orthorhombic Ir3Fe3Pd in Cmcm, at 9 GPa; DFT (r2SCAN); longest distance from Pd to its first shell of neighbours 2.714 Å; change in volume -3.939 %